Task: estimate the SevenNet-l3i5 (machine-learned potential) result for a (101̄0)-oriented surface of Ag₂Pd₇ (P3̄1m, no. 162) (8.3 Å film).
Answer: surface energy γ 1.30 J/m²

Q: What does vdW-DF-C09 give for the (110) surface of ZrNbRu2 (Fm-3m) (6.7 Å film) (remark: doubtful: it includes the strain energy of another functional's geometry)?
A: The surface energy γ is 2.52 J/m².

Task: estimate the GGA-PBEsol result for a (010)-oriented surface of HgNaSe (C2/m, no. 12) (8.0 Å film).
Answer: surface energy γ 0.23 J/m²

Q: What does SevenNet-0 (machine-learned potential) give for the (11-20) surface of Ni2CuIn2 (P3m1) (8.4 Å film)?
A: The surface energy γ is 0.89 J/m².

Q: What does r2SCAN+D4 give for a (100)-oriented surface of Zn₂CdO₃ (I4̄m2, no. 119) (5.0 Å film)?
A: The surface energy γ is 1.22 J/m².

Q: What does r²SCAN give for a (010)-oriented surface of CN (Pnnm, no. 58) (15.8 Å film)?
A: The surface energy γ is 2.26 J/m².

Task: estimate the r2SCAN+D3(BJ)-ATM result for a (001)-oriented surface of Cu₂ScSi (Cmcm, no. 63) (9.5 Å film) (remark: doubtful: it includes the strain energy of another functional's geometry).
Answer: surface energy γ 2.04 J/m²

Task: estimate the r2SCAN+rVV10 result for a (101̄1)-oriented surface of Fe₆Nb₇ (R3̄m, no. 166) (8.4 Å film) (remark: doubtful: it includes the strain energy of another functional's geometry).
Answer: surface energy γ 2.96 J/m²

Q: What does BLYP give for a (010)-oriented surface of Na₃SbCo₂O₆ (C2/m, no. 12) (9.1 Å film) (remark: doubtful: it includes the strain energy of another functional's geometry)?
A: The surface energy γ is 0.54 J/m².

Task: estimate the PET-OMat-S (machine-learned potential) result for a (112̄0)-oriented surface of Ga₂MnMo₃C₂ (P3m1, no. 156) (6.0 Å film).
Answer: surface energy γ 2.11 J/m²

Q: What does HSE give for a (100)-oriented surface of NiCaGe (P4/nmm, no. 129) (6.2 Å film) (remark: doubtful: it includes the strain energy of another functional's geometry)?
A: The surface energy γ is 0.88 J/m².

Q: What does r2SCAN+rVV10 give for a (112̄0)-oriented surface of Cu₂Co₅ (R3̄m, no. 166) (6.2 Å film) (remark: doubtful: it includes the strain energy of another functional's geometry)?
A: The surface energy γ is 2.67 J/m².

Task: estimate the PET-OMat-S (machine-learned potential) result for a (100)-oriented surface of SnAg₂STe₂ (Cmc2₁, no. 36) (6.6 Å film).
Answer: surface energy γ 0.09 J/m²

Q: What does r2SCAN+SOC give for a (010)-oriented surface of Al₃Ga₂As₄Sb (Imm2, no. 44) (4.1 Å film) (remark: doubtful: it includes the strain energy of another functional's geometry)?
A: The surface energy γ is 0.61 J/m².

Q: What does GGA-PBEsol give for a (101̄0)-oriented surface of AlAuNiHf (P3̄m1, no. 164) (7.3 Å film)?
A: The surface energy γ is 2.28 J/m².

Q: What does LDA give for a (112̄0)-oriented surface of ScYCSe (R3m, no. 160) (8.9 Å film) (remark: doubtful: it includes the strain energy of another functional's geometry)?
A: The surface energy γ is 1.52 J/m².

Q: What does r²SCAN give for a (001)-oriented surface of V (Pm3̄n, no. 223) (8.9 Å film)?
A: The surface energy γ is 2.85 J/m².
In experiments on V (bcc, Im-3m), the mean surface energy is 2.5 J/m².

Task: estimate the AM05 result for the (001) surface of MoNi3 (Pmmn) (13.2 Å film) (remark: doubtful: it includes the strain energy of another functional's geometry).
Answer: surface energy γ 3.28 J/m²

Task: estimate the r²SCAN result for the (100) surface of BeTl2SiTe4 (I-42m) (8.3 Å film).
Answer: surface energy γ 0.19 J/m²

Task: estimate the HISS result for the (100) surface of CaPdAuAg (I-4m2) (8.3 Å film) (remark: doubtful: it includes the strain energy of another functional's geometry).
Answer: surface energy γ 0.82 J/m²

Task: estimate the r2SCAN+SOC result for the (110) surface of WPd5Cu4 (P4/mmm) (7.9 Å film) (remark: doubtful: it includes the strain energy of another functional's geometry).
Answer: surface energy γ 1.89 J/m²

Q: What does LDA give for a (101)-oriented surface of Al₃NiRh₂ (P4/mmm, no. 123) (11.2 Å film) (remark: doubtful: it includes the strain energy of another functional's geometry)?
A: The surface energy γ is 2.84 J/m².

Q: What does N12 give for a (0001)-oriented surface of Ta₃S₄ (P6₃/m, no. 176) (5.0 Å film) (remark: doubtful: it includes the strain energy of another functional's geometry)?
A: The surface energy γ is 1.07 J/m².

Task: estimate the r²SCAN result for a (110)-oriented surface of Pd₂Nb (I4/mmm, no. 139) (4.7 Å film).
Answer: surface energy γ 1.81 J/m²

Q: What does HSE give for a (101̄0)-oriented surface of Al₂MgB₆ (P6/mmm, no. 191) (4.5 Å film) (remark: doubtful: it includes the strain energy of another functional's geometry)?
A: The surface energy γ is 3.01 J/m².

Task: estimate the EAM (force field) result for the (100) surface of FeCu8 (I4/mmm) (7.6 Å film) (remark: not the ground state).
Answer: surface energy γ 1.69 J/m²

Task: estimate the HSEsol result for a (110)-oriented surface of Y₂Mg₃ (P4/mmm, no. 123) (10.5 Å film) (remark: doubtful: it includes the strain energy of another functional's geometry).
Answer: surface energy γ 1.00 J/m²

Task: estimate the r2SCAN+SOC result for a (100)-oriented surface of CuPdSrGe₂ (I4̄m2, no. 119) (8.6 Å film) (remark: doubtful: it includes the strain energy of another functional's geometry).
Answer: surface energy γ 1.04 J/m²

Q: What does rMS-RPBEl give for the (101) surface of CaLaCo4P4 (P4/mmm) (14.2 Å film) (remark: doubtful: it includes the strain energy of another functional's geometry)?
A: The surface energy γ is 1.17 J/m².

Task: estimate the GGA-PBEsol result for a (112̄0)-oriented surface of Ag₂Ba (P6/mmm, no. 191) (12.0 Å film).
Answer: surface energy γ 0.70 J/m²

Q: What does HSE give for the (100) surface of KNa2VSe4 (I-42m) (3.7 Å film)?
A: The surface energy γ is 0.23 J/m².

Q: What does SevenNet-0 (machine-learned potential) give for a (0001)-oriented surface of Fe₂Ru₂V₃ (R3̄m, no. 166) (17.7 Å film)?
A: The surface energy γ is 2.75 J/m².